First-principles data

La2Pd5Ge2 (R-3m) / r²SCAN / formation enthalpy -0.72 eV atom⁻¹
Li2MgGeTe4 (I-4) / HSE06+D3 / V/N 29.1 Å3/atom
TaAl3 (tantalum trialuminide) (Pm-3m), (111) slab / r²SCAN / E_surf 0.84 J/m²
Hg2TeS (R3m), (11-20) surface / r²SCAN (remark: on (11−20), next to Hg and S) / r2SCAN activation energy for H2 dissociation from the gas phase 0.872 eV / adsorption energy ΔE_ads of H2 dissociated into neighboring fragments, calculated with r2SCAN 0.27 eV / r2SCAN transition-state energy for H2 dissociation 0.87 eV